DFT results

Compound & Symmetry & System & Theory & Remark & Direction-averaged hole mass m_h (harmonic mean) [m_e] \\
\hline
potassium zinc cadmium fluoride K₂ZnCdF₆ & P4/mmm, tetragonal & 1:1 superlattice & BLYP+D3(BJ) & doubtful & 0.899 \\
magnesium manganese tungsten oxide MgMnW₂O₈ & P1̄, triclinic & 2:2 superlattice & r²SCAN & not the ground state; doubtful & 3.697 \\